DFT results

r²SCAN+rVV10 gives C$_{18}$H$_{14}$BrN$_{3}$O$_{2}$ in P$\bar{1}$ an electrons per atom (filled shells, C 2p) of 2.7, a band centre from the valence band top (filled shells, C 2p) of -5.32 eV, an electrons per atom (filled shells, H 1s) of 0.7, a band centre from the valence band top (filled shells, H 1s) of -6.00 eV, an electrons per atom (filled shells, O 2p) of 4.6 and a band centre from the valence band top (filled shells, O 2p) of -3.66 eV.
r2SCAN meta-GGA predicts that AlLi$_{2}$NaH$_{6}$ in R3 has an electrons per atom (filled shells, Al 3p) of 2.1, a band centre from the valence band top (filled shells, Al 3p) of -2.75 eV, an electrons per atom (filled shells, H 1s) of 1.4 and a band centre from the valence band top (filled shells, H 1s) of -1.90 eV.
r2SCAN meta-GGA gives PdRh$_{3}$Ca$_{2}$Sb$_{4}$ in P$\bar{4}$m2 an electrons per atom (filled shells, Sb 5p) of 3.6 and a band centre from the Fermi level (filled shells, Sb 5p) of -3.74 eV.
r²SCAN+U gives mawbyite (PbFe$_{2}$As$_{2}$O$_{10}$H$_{2}$) an electrons per atom (filled shells, H 1s) of 0.3, a band centre from the valence band top (filled shells, H 1s) of -6.24 eV, an electrons per atom (filled shells, As 4s) of 0.5, a band centre from the valence band top (filled shells, As 4s) of -9.00 eV, an electrons per atom (filled shells, As 4p) of 1.2 and a band centre from the valence band top (filled shells, As 4p) of -5.12 eV.
r2SCAN meta-GGA gives InPt$_{2}$Sc in Cmcm an electrons per atom (filled shells, Sc 3d) of 1.7, a band centre from the Fermi level (filled shells, Sc 3d) of -2.87 eV, an electrons per atom (filled shells, Pt 5d) of 9.1, a band centre from the Fermi level (filled shells, Pt 5d) of -3.31 eV, an electrons per atom (filled shells, In 5s) of 1.2 and a band centre from the Fermi level (filled shells, In 5s) of -5.78 eV.
r²SCAN+rVV10 predicts that Hg$_{5}$CsCl$_{11}$ in C2/m has an electrons per atom (filled shells, Cs 5p) of 6.0, a band centre from the valence band top (filled shells, Cs 5p) of -5.81 eV, an electrons per atom (filled shells, Hg 5d) of 9.9, a band centre from the valence band top (filled shells, Hg 5d) of -5.29 eV, an electrons per atom (filled shells, Cl 3p) of 5.6 and a band centre from the valence band top (filled shells, Cl 3p) of -1.53 eV.
r2SCAN meta-GGA predicts that AlTi$_{6}$Sb in Amm2 has an electrons per atom (filled shells, Sb 5p) of 3.8 and a band centre from the Fermi level (filled shells, Sb 5p) of -4.17 eV.
r2SCAN meta-GGA gives In$_{3}$RhSc$_{6}$ in P2$_{1}$/m an electrons per atom (filled shells, Sc 3d) of 1.8, a band centre from the Fermi level (filled shells, Sc 3d) of -1.61 eV, an electrons per atom (filled shells, Rh 4d) of 8.4, a band centre from the Fermi level (filled shells, Rh 4d) of -2.97 eV, an electrons per atom (filled shells, In 5s) of 1.2 and a band centre from the Fermi level (filled shells, In 5s) of -6.00 eV.
r2SCAN meta-GGA gives Pd$_{2}$Fe$_{2}$La$_{3}$Ge$_{4}$ in Immm an electrons per atom (filled shells, Pd 4d) of 9.3, a band centre from the Fermi level (filled shells, Pd 4d) of -3.36 eV, an electrons per atom (filled shells, Ge 4s) of 1.4, a band centre from the Fermi level (filled shells, Ge 4s) of -8.76 eV, an electrons per atom (filled shells, Ge 4p) of 3.1 and a band centre from the Fermi level (filled shells, Ge 4p) of -2.63 eV.
r²SCAN+rVV10 gives CdRb$_{2}$Cl$_{3}$F in Immm an electrons per atom (filled shells, Rb 4p) of 6.0, a band centre from the valence band top (filled shells, Rb 4p) of -8.46 eV, an electrons per atom (filled shells, Cd 4d) of 10, a band centre from the valence band top (filled shells, Cd 4d) of -6.02 eV, an electrons per atom (filled shells, Cl 3p) of 5.7 and a band centre from the valence band top (filled shells, Cl 3p) of -0.99 eV.
r2SCAN meta-GGA gives MgPbO$_{3}$ in R3c an electrons per atom (filled shells, Pb 6s) of 1.0, a band centre from the valence band top (filled shells, Pb 6s) of -6.52 eV, an electrons per atom (filled shells, Pb 6p) of 0.9, a band centre from the valence band top (filled shells, Pb 6p) of -2.93 eV, an electrons per atom (filled shells, O 2p) of 5.1 and a band centre from the valence band top (filled shells, O 2p) of -1.61 eV.
r²SCAN+rVV10 predicts that YK$_{3}$I$_{6}$ in R$\bar{3}$ has an electrons per atom (filled shells, K 3p) of 6.0, a band centre from the valence band top (filled shells, K 3p) of -12.61 eV, an electrons per atom (filled shells, Y 4d) of 1.8, an electrons per atom (filled shells, I 5p) of 5.5 and a band centre from the valence band top (filled shells, I 5p) of -0.95 eV.
r2SCAN meta-GGA predicts that ZnCuNiMg in F$\bar{4}$3m has an electrons per atom (filled shells, Ni 3d) of 9.1, a band centre from the Fermi level (filled shells, Ni 3d) of -1.58 eV, an electrons per atom (filled shells, Cu 3d) of 9.8, a band centre from the Fermi level (filled shells, Cu 3d) of -3.35 eV, an electrons per atom (filled shells, Zn 3d) of 10 and a band centre from the Fermi level (filled shells, Zn 3d) of -7.37 eV.
r2SCAN meta-GGA gives LiB$_{6}$O$_{9}$F in Pna2$_{1}$ an electrons per atom (filled shells, B 2p) of 1.1, a band centre from the valence band top (filled shells, B 2p) of -4.74 eV, an electrons per atom (filled shells, O 2p) of 4.9, a band centre from the valence band top (filled shells, O 2p) of -2.93 eV, an electrons per atom (filled shells, F 2p) of 5.6 and a band centre from the valence band top (filled shells, F 2p) of -2.79 eV.
r²SCAN+rVV10 predicts that Zr$_{4}$BaTe$_{8}$ in R$\bar{3}$m has an electrons per atom (filled shells, Ba 5p) of 6.0, a band centre from the Fermi level (filled shells, Ba 5p) of -14.43 eV, an electrons per atom (filled shells, Zr 4d) of 2.9, a band centre from the Fermi level (filled shells, Zr 4d) of -3.04 eV, an electrons per atom (filled shells, Te 5s) of 1.8 and a band centre from the Fermi level (filled shells, Te 5s) of -11.52 eV.
r2SCAN meta-GGA predicts that CuCo$_{6}$Y$_{12}$ in Im$\bar{3}$ has an electrons per atom (filled shells, Y 4d) of 2.1, a band centre from the Fermi level (filled shells, Y 4d) of -1.47 eV, an electrons per atom (filled shells, Co 3d) of 8.0, a band centre from the Fermi level (filled shells, Co 3d) of -1.78 eV, an electrons per atom (filled shells, Cu 3d) of 9.7 and a band centre from the Fermi level (filled shells, Cu 3d) of -2.56 eV.